DFT results

| crystal | space group | system | functional | result |
|---|---|---|---|---|
| β-Ga2O3 | C2/m | La_Ga center, octahedral Ga site, neutral | PBEsol | distance from La to O (the nearest O) 2.23 Å; stretching force constant between La and O (the nearest O) 8.7 eV/Å²; distance from La to O (the 2nd to 3rd nearest O) 2.26 Å; stretching force constant between La and O (the 2nd to 3rd nearest O) 8.1 eV/Å²; distance from La to O (the 4th nearest O) 2.41 Å; stretching force constant between La and O (the 4th nearest O) 4.0 eV/Å² |
| ZnO | - | La_Zn center, charge +1 | PBEsol | distance from La to O (the 3 nearest O) 2.24 Å; stretching force constant between La and O (the 3 nearest O) 8.4 eV/Å²; distance from La to O (the 4th nearest O) 2.28 Å; stretching force constant between La and O (the 4th nearest O) 6.8 eV/Å² |